Simulation summary

| formula | symmetry | theory | remark | result |
|---|---|---|---|---|
| AgAuF6 | R-3 | PBEsol | without LO-TO splitting | highest Γ-point phonon frequency 565 cm^-1 |
| CrNb3V2 | Cmmm | PET-OMat-S (machine-learned potential) | - | Debye temperature (elastic) 186.2 K |
| CuMg3Zn2 | Amm2 | HSE06 | - | average DOS within approximately ±0.2 eV of the Fermi level 0.300 states/eV per atom |
| Al4BrI3O4 | Cm | DD-r2SCANH+SOC | - | computed direct gap E_g,dir 3.661 eV |
| InLuN4Sc2 | I4/mmm | AK13 | - | CBM effective mass 0.45 m0 |
| HgNa2S2Se2Si | C2 | DD-RSH-CAM+SOC | - | computed direct gap E_g,dir 2.938 eV |
| Zn5S2Te3 | Imm2 | PBEsol+D3 | - | average volume per atom 24.0 Å^3/atom |
| C2SSeZr4 | P-6m2 | vdW-DF2 | - | formation energy -1.31 eV/atom |